{"formula": "NaLi5Cl3Br3", "sg": "P1", "xc": "HSE", "frequency of the highest optical mode at Γ in the computed cell [cm-1]": 361.1, "energy of mixing ΔE_mix (reference states: Li2ClBr and Na2ClBr, both in space group P-4m2) [meV per atom]": 5.324}
{"formula": "BaMg2SeS2", "sg": "Immm", "xc": "HSE", "cell volume per atom [Å³ per atom]": 24.1}
{"formula": "MnZnO2", "sg": "P-4m2", "xc": "GGA-PBEsol", "density of states within about 0.4 eV of the Fermi energy [states/eV per atom]": 0.190, "spin polarisation in the vicinity of the Fermi level [%]": 89.74, "frequency of the highest optical mode at Γ in the computed cell [cm-1]": 497.7, "maximum local spin moment [Bohr magnetons]": 4.030, "energy of mixing ΔE_mix (reference states: ZnO and MnO, both in space group F-43m) [meV per atom]": -27.25}
{"formula": "Mg2ScZn6", "sg": "P6/mmm", "case": "on the lattice of Mg2TiZn6", "xc": "r²SCAN", "mean NN distance [angstrom]": 2.623, "average Sc-site bond length (14 nearest neighbors) [angstrom]": 2.899}
{"formula": "Hf2VMo2", "sg": "R-3m", "xc": "HISS", "calculated band gap [eV]": 0.00}
{"formula": "strontium metavanadate", "sg": "C2/m", "xc": "MACE-MPA-0 (machine-learned potential)", "K0 [GPa]": 55}
{"formula": "Cs2NaGaH6", "sg": "Fm-3m", "case": "on the lattice of Cs2NaInH6", "xc": "GGA-PBEsol", "remark": "without LO-TO splitting", "maximum zone-center phonon frequency (no LO-TO splitting) [cm-1]": 1306}
{"formula": "BaAl2H2", "sg": "P-3m1", "xc": "HSEsol", "C33 [GPa]": 51.82, "C44 [GPa]": 45.87, "Poisson's ratio from the Hill-averaged bulk and shear moduli": 0.146, "vL (polycrystal) [km s⁻¹]": 5.253, "aggregate shear-wave velocity VS [km s⁻¹]": 3.381, "elastic Debye temperature θD [K]": 423.2}
{"formula": "AlGaTe3", "sg": "Cc", "xc": "GGA-PBEsol", "remark": "doubtful", "average high-frequency dielectric constant": 10.35, "zero-frequency electronic refractive index (directional average)": 3.217}
{"formula": "Ta2MoCo", "sg": "P4/mmm", "xc": "HSE", "frequency of the lowest Γ-point optical mode (negative values denote imaginary frequencies) [cm-1]": 89.63}
{"formula": "Fr3TeSe", "sg": "P-6", "xc": "rMGGAC", "hole eff. mass (directional harmonic avg.) [m₀]": 1.393}
{"formula": "Ni2Co3Pd", "sg": "P-6m2", "case": "-1.5% biaxial strain in the (11-20) plane, other dimensions held", "xc": "r²SCAN", "remark": "without LO-TO splitting", "maximum zone-center phonon frequency (no LO-TO splitting) [cm-1]": 317}
{"formula": "V2Cr2Mo", "sg": "Amm2", "xc": "DFT-LDA", "density of states within about 0.4 eV of the Fermi energy [states/eV per atom]": 0.748}
{"formula": "CoPt8", "sg": "I4/mmm", "xc": "EAM (force field)", "cell volume per atom [Å³ per atom]": 14.6}
{"formula": "Rb3SeO4H", "sg": "P-43m", "xc": "r2SCAN+D4", "static k value": 5.6}
{"formula": "CaAgSeBr", "sg": "R-3m", "case": "keeping the CaAgSeI lattice", "xc": "rVV10", "frequency of the lowest Γ-point optical mode (negative values denote imaginary frequencies) [cm-1]": 29.63}
{"formula": "Ag2GeS3", "sg": "Cc", "case": "under biaxial strain of +1% in the (010) plane", "xc": "GGA-PBEsol", "remark": "without LO-TO splitting", "maximum zone-center phonon frequency (no LO-TO splitting) [cm-1]": 396}
{"formula": "Hf2Zr2C", "sg": "P4/mmm", "xc": "GGA-PBEsol", "ρ0 × λ (∥ c) [10⁻¹⁶ Ω m²]": 10.91, "Poisson's ratio from the Hill-averaged bulk and shear moduli": 0.304, "vL (polycrystal) [km s⁻¹]": 4.818, "aggregate shear-wave velocity VS [km s⁻¹]": 2.557, "elastic Debye temperature θD [K]": 320.2}
{"formula": "cobalt monosilicide", "sg": "C2/m", "xc": "r²SCAN", "shortest Co nearest-neighbor distance [angstrom]": 2.305}
{"formula": "ilmenite-type sodium niobate", "case": "(0001) plane strained biaxially by +2%, remaining dimensions unchanged", "xc": "GGA-PBEsol", "frequency of the lowest Γ-point optical mode (negative values denote imaginary frequencies) [cm-1]": 146.8, "average high-frequency dielectric constant": 3.986, "zero-frequency electronic refractive index (directional average)": 1.996, "birefringence (ne − no)": -0.428}
{"formula": "Mg2YSbO6", "sg": "R-3", "xc": "r2SCAN+D3(BJ)", "hole eff. mass (directional harmonic avg.) [m₀]": 2.003}
{"formula": "K2TlInCl8", "sg": "I-4", "xc": "GGA-PBEsol", "cell volume per atom [Å³ per atom]": 29.9}
{"formula": "SrPb2SnO", "sg": "P4/mmm", "xc": "HSE", "density of states within about 0.4 eV of the Fermi energy [states/eV per atom]": 0.212, "modulus of rigidity (Hill average) [GPa]": 30.37, "isotropic Young's modulus in the Voigt–Reuss–Hill (VRH) scheme [GPa]": 76.90, "frequency of the highest optical mode at Γ in the computed cell [cm-1]": 328.6, "Poisson's ratio from the Hill-averaged bulk and shear moduli": 0.266, "vL (polycrystal) [km s⁻¹]": 3.397}
{"formula": "Ti3S2Se3Te", "sg": "P3m1", "case": "under +3.6% shear between [11-20] and [1-100]", "xc": "rVV10", "density of states within about 0.2 eV of the Fermi energy [states/eV per atom]": 0.389, "E_strain [meV per atom]": 3.563, "shear stress τ [GPa]": 1.395}